Q: What does DFT (r2SCAN) give for a single B atom inserted into amorphous Ti$_{35}$Si$_{22}$N$_{43}$ (in one cell, at the most stable site, with nearby atoms N 1.46, Ti 2.08, Ti 2.37, Ti 2.47 Å away, without zero-point energy) (remark: not checked against measurements; a most stable site has a host atom moved to another place, and a lower one may have been missed; a learned potential made the glass)?
A: The dissolution energy at the most stable site, per atom, with α-rhombohedral B as reference is -0.21 eV.

Task: estimate the PBEsol on rescaled r2SCAN geometries result for a single O atom inserted into amorphous TaB$_2$ (in one cell, at the most stable site, with nearby atoms B 1.43, Ta 2.07, Ta 2.12, Ta 2.31 Å away, without zero-point energy) (remark: not checked against measurements; a learned potential made the glass).
Answer: ΔE$_{sol}$ per atom from triplet O$_2$(g) at the lowest-energy site -2.40 eV

Task: estimate the DFT (r2SCAN) result for a single F atom inserted into amorphous W$_2$C (in one cell, at the most stable site, with nearby atoms W 2.21, W 2.25, W 2.39, C 2.50, W 2.62, W 2.79 Å away, without zero-point energy) (remark: not checked against measurements; a most stable site has a host atom moved to another place, and a lower one may have been missed; a learned potential made the glass).
Answer: incorporation energy per atom at the most stable site (F$_2$ gas reference) -1.85 eV

Q: What does RPBE on rescaled r2SCAN geometries give for a single S atom inserted into amorphous Ru$_{50}$Ta$_{50}$ (in one cell, at the most stable site, with nearby atoms Ta 2.38, Ru 2.39, Ta 2.40, Ta 2.54, Ta 2.57, Ru 2.58, Ta 2.74, Ta 2.85 Å away, without zero-point energy) (remark: not checked against measurements; a learned potential made the glass)?
A: The ΔE$_{sol}$ per atom from triplet S$_2$(g) at the lowest-energy site is -1.67 eV.